r2SCAN+rVV10 predicts that the etch step (*O)3Si(OH) + H2O(g) → (*O)2Si(OH)2 + *OH (H2O breaking the Si-O back bond) on amorphous SiO2 surface with an OH density of 4.1 nm⁻² (reactant-state bonds at one Si centre: r(Si–O) = 1.59/1.61/1.64/1.65 Å, cell area = 1.45 nm²) (remark: one patch of a glass that a learned potential made; one site of one small amorphous model; the surface is metastable, as it has a lower form) has a length of the new Si-O bond in the product of 1.63 Å and a length of the new O-H bond in the product of 0.98 Å.